r²SCAN predicts that Fe on Ga's site next to interstitial H in beta-Ga2O3 (C2/m) (on the Ga site with 6 O neighbours at a mean 2.00 Å, net spin 4 μB at charge +2 and 5 μB at charge +1) (remark: the pair isn't bound at some charges) has a mass-weighted displacement ΔQ between the charge states (+2/+1) of 1.92 amu^½ Å and a largest displacement of an atom between the charge states (+2/+1) of 0.16 Å.

HSE gives interstitial H near the interface of SiO2 on relaxed Si0.5Ge0.5(001) (1.0 Å into the amorphous SiO2 from interface 2, bonded to 1 Ge + 1 Si at charge +1, bonded to 1 Si at charge -1) (remark: one site in one model; this method missed its lab check; includes rebonding) a mass-weighted displacement ΔQ between the charge states (+1/-1) of 8.2 amu^½ Å.

DD-r²SCAN predicts that the (Na<sub>Zn</sub> + Va<sub>O</sub>) complex in wurtzite zinc(II) oxide (P6<sub>3</sub>mc) (net magnetization 1 μB (q = 0), 0 μB (q = -1)) (remark: one charge is never the lowest (negative U)) has a mass-weighted displacement ΔQ between the charge states (0/-1) of 5.57 amu^½ Å and a largest displacement of an atom between the charge states (0/-1) of 0.42 Å.

r²SCAN gives the (P<sub>Si</sub> + Sn<sub>Si</sub>) complex in low quartz (silicon dioxide) (overall spin moment 1 μB when the defect charge is 0, 0 μB when it is -1, metastable arrangement when it is 0) a mass-weighted displacement ΔQ between the charge states (0/-1) of 7.21 amu^½ Å and a largest displacement of an atom between the charge states (0/-1) of 0.93 Å.

HSE predicts that In-for-As substitution near the interface of HfO<sub>2</sub> with In-terminated InAs(001) (interface 1 (HfO<sub>2</sub> on the upper cation-terminated (001) face of InAs), 8.2 Å into InAs, bonded to 4 In) (remark: one site in one model; one charge is only metastable; includes a wider rearrangement of the stack; not converged with the cell's size; its depth differs with its charge; this method missed its lab check; includes rebonding) has a mass-weighted displacement ΔQ between the charge states (+4/+2) of 21.9 amu^½ Å.

DD-r²SCAN predicts that the (O<sub>N</sub> + S<sub>N</sub>) complex in hexagonal gallium(III) nitride (net magnetization 1 μB (q = +1), 0 μB (q = 0)) (remark: one charge is never the lowest (negative U); the pair isn't bound at some charges) has a mass-weighted displacement ΔQ between the charge states (+1/0) of 4.47 amu^½ Å and a largest displacement of an atom between the charge states (+1/0) of 0.69 Å.

r²SCAN predicts that Cr on Hf's site in HfZrO4 (Pc) (net spin 3 μB at charge -1 and 4 μB at charge -2) has a mass-weighted displacement ΔQ between the charge states (-1/-2) of 2.53 amu^½ Å and a largest displacement of an atom between the charge states (-1/-2) of 0.32 Å.

DD-r²SCAN gives the (As<sub>Si</sub> + Va<sub>Si</sub>) complex in 4H-carborundum (P6<sub>3</sub>mc) (both defects at cubic (k) sites of the Si sublattice, net magnetic moment 2 μB when the charge is -1 and 1 μB when it is -2) (remark: the spin is unsure) a mass-weighted displacement ΔQ between the charge states (-1/-2) of 0.75 amu^½ Å and a largest displacement of an atom between the charge states (-1/-2) of 0.07 Å.

r²SCAN predicts that Cr on La's site in hexagonal La2O3 (P-3m1) (net spin 0 μB at charge +3 and 1 μB at charge +2) has a mass-weighted displacement ΔQ between the charge states (+3/+2) of 3.00 amu^½ Å and a largest displacement of an atom between the charge states (+3/+2) of 0.24 Å.

r²SCAN gives the (Sb<sub>Si</sub> + Si<sub>i</sub>) complex in diamond cubic elemental silicon (net magnetization 1 μB (q = 0), 0 μB (q = -1)) (remark: it has rearranged away from the named sites) a mass-weighted displacement ΔQ between the charge states (0/-1) of 0.94 amu^½ Å and a largest displacement of an atom between the charge states (0/-1) of 0.06 Å.

DD-r²SCAN predicts that the Pt<sub>Al</sub> defect in wurtzite aluminium nitride (net magnetization 1 μB (q = -2), 0 μB (q = -3)) has a mass-weighted displacement ΔQ between the charge states (-2/-3) of 5.73 amu^½ Å and a largest displacement of an atom between the charge states (-2/-3) of 0.38 Å.

DD-r²SCAN gives the (W<sub>Hf</sub> + Va<sub>O</sub>) complex in monoclinic hafnium dioxide (P2<sub>1</sub>/c) (O site surrounded by 4 Hf atoms averaging 2.20 Å away, m<sub>tot</sub>(q = 0) = 2 μB, m<sub>tot</sub>(q = -1) = 3 μB, q = -1 not in its ground-state configuration) a mass-weighted displacement ΔQ between the charge states (0/-1) of 2.67 amu^½ Å and a largest displacement of an atom between the charge states (0/-1) of 0.14 Å.

r²SCAN gives the Sb<sub>Y</sub> defect in cubic yttrium(III) oxide (Ia-3) (yttrium site having 6 oxygen neighbours, mean distance 2.28 Å, excess of spin-up over spin-down worth 0 μB at charge +2 and 1 μB at charge +1) (remark: one charge is never the lowest (negative U)) a mass-weighted displacement ΔQ between the charge states (+2/+1) of 1.97 amu^½ Å and a largest displacement of an atom between the charge states (+2/+1) of 0.22 Å.

DD-r²SCAN gives the N<sub>i</sub> defect in boron nitride (BN) (F-43m) (net magnetization 2 μB (q = +1), 1 μB (q = 0)) a mass-weighted displacement ΔQ between the charge states (+1/0) of 0.67 amu^½ Å and a largest displacement of an atom between the charge states (+1/0) of 0.07 Å.

r²SCAN gives the (O<sub>N</sub> + Va<sub>N</sub>) complex in beta-trisilicon tetranitride (first N site 3-coordinate by Si, mean 1.73 Å, second N site 3-coordinate by Si, mean 1.74 Å, spin-only moments 1 μB (charge -1) and 0 μB (charge -2)) a mass-weighted displacement ΔQ between the charge states (-1/-2) of 2.40 amu^½ Å and a largest displacement of an atom between the charge states (-1/-2) of 0.41 Å.

HSE gives the (N<sub>O</sub> + H<sub>i</sub>) complex in bixbyite indium sesquioxide (overall spin moment 1 μB when the defect charge is +3, 0 μB when it is +2, metastable arrangement when it is +2) (remark: it has rearranged away from the named sites; one charge is never the lowest (negative U); the pair isn't bound at some charges) a mass-weighted displacement ΔQ between the charge states (+3/+2) of 3.76 amu^½ Å and a largest displacement of an atom between the charge states (+3/+2) of 0.34 Å.

DD-r²SCAN gives the Co<sub>C</sub> defect in diamond (carbon) (net magnetization 0 μB (q = +1), 1 μB (q = 0)) a mass-weighted displacement ΔQ between the charge states (+1/0) of 0.97 amu^½ Å and a largest displacement of an atom between the charge states (+1/0) of 0.10 Å.

HSE gives Sb on Hf's site in HfSiO4 (I41/amd) (net spin 1 μB at charge -4 and 0 μB at charge -5) (remark: one charge is never the lowest (negative U); it has rearranged away from the named sites; an unsure charge correction) a mass-weighted displacement ΔQ between the charge states (-4/-5) of 3.08 amu^½ Å and a largest displacement of an atom between the charge states (-4/-5) of 0.21 Å.

r²SCAN gives the Sc<sub>Sn</sub> defect in rutile stannic oxide (net magnetization 1 μB (q = 0), 0 μB (q = -1)) (remark: depends on the cell's size) a mass-weighted displacement ΔQ between the charge states (0/-1) of 0.36 amu^½ Å and a largest displacement of an atom between the charge states (0/-1) of 0.01 Å.

HISS predicts that the N<sub>O</sub> defect in zircon (ZrSiO<sub>4</sub>) (overall spin moment 0 μB when the defect charge is +5, 1 μB when it is +4, metastable arrangement when it is +4) (remark: it has rearranged away from the named sites; the same atoms are lower as another defect; an unsure charge correction) has a mass-weighted displacement ΔQ between the charge states (+5/+4) of 9.65 amu^½ Å and a largest displacement of an atom between the charge states (+5/+4) of 1.32 Å.

HSE gives Au on Zr's site in monoclinic ZrO2 (P21/c) (net spin 1 μB at charge -4 and 0 μB at charge -5) (remark: it has rearranged away from the named sites; one charge is never the lowest (negative U); an unsure charge correction) a mass-weighted displacement ΔQ between the charge states (-4/-5) of 4.87 amu^½ Å and a largest displacement of an atom between the charge states (-4/-5) of 0.43 Å.

HSE predicts that the Hf<sub>Ge</sub> defect in hexagonal germanium oxide (net magnetization 1 μB (q = +1), 0 μB (q = 0)) has a mass-weighted displacement ΔQ between the charge states (+1/0) of 2.94 amu^½ Å and a largest displacement of an atom between the charge states (+1/0) of 0.19 Å.

HSE predicts that a near-interface hydrogen interstitial in a-Al<sub>2</sub>O<sub>3</sub>/bixbyite-In<sub>2</sub>O<sub>3</sub>(001) (0.4 Å deep in the amorphous Al<sub>2</sub>O<sub>3</sub> measured from interface #2, number of bonds: 1 to O for charge +1 e, 1 to In for charge -1 e) (remark: one site in one model; one charge is only metastable; this method missed its lab check; includes rebonding) has a mass-weighted displacement ΔQ between the charge states (+1/-1) of 10.8 amu^½ Å.

HISS predicts that the (F<sub>O</sub> + F<sub>i</sub>) complex in indium gallium zinc oxide (InGaZnO<sub>4</sub>) (P2/m) (no cation disorder, O site with first shell of 2 Ga + 2 Zn at mean distance 1.99 Å, net spin moment 1 μB in charge state +1 and 0 μB in charge state 0) has a mass-weighted displacement ΔQ between the charge states (+1/0) of 4.14 amu^½ Å and a largest displacement of an atom between the charge states (+1/0) of 0.40 Å.